First-principles data

bare Pd(111), surface Pd atom (bonded to 9 Pd, and to F of the adsorbate; level with the adsorbate-free surface's top heavy atom; one of 3 alike) beside reacted NF3 (split into F2N (on Pd) and F (on Pd)), coverage 0.95 per nm²
functional: r²SCAN ΔSCF on r²SCAN+rVV10 geometries
remark: its lab check passed, but had no case like this; other products may be lower
core-level Pd 3d5/2 binding energy (from the Fermi level, calibrated to one measured line): 334.86 eV
core-level Pd 3d5/2 binding-energy shift (relative to the substrate's own line): -0.23 eV
initial-state part of the Pd 3d5/2 shift (relative to the substrate's own line): -0.23 eV
final-state (screening) part of the Pd 3d5/2 shift (relative to the substrate's own line): 0.00 eV